compound; symmetry; functional; remark; ΔEf [eV per atom]; experimental value
cubic ordered Sr0.5Ca0.5TiO3; No. 225; SevenNet-l3i5 (machine-learned potential); -; -3.11; -
CaPbTi2O6; Pmm2; SevenNet-0 (machine-learned potential); -; -2.77; -
orthorhombic PtNiSi2; No. 31; GGA-PBEsol; -; -0.63; -
tetragonal EuPb3; No. 123; SevenNet-l3i5 (machine-learned potential); -; -0.38; EuPb3 (AuCu3 type, Pm-3m): formation enthalpy -41.94 kcal/mol (298 K, DTA)
Mg6SeTe5; Cm; GGA-PBEsol; -; -0.88; -
hexagonal WIrO4; No. 187; LDA; doubtful: it includes the strain energy of another functional's geometry; -1.10; -
rhombohedral ordered In0.5Al0.5Sb; No. 160; SevenNet-l3i5 (machine-learned potential); -; -0.13; -
GaAlSbBi; P3m1; PET-OMat-S (machine-learned potential); -; -0.01; -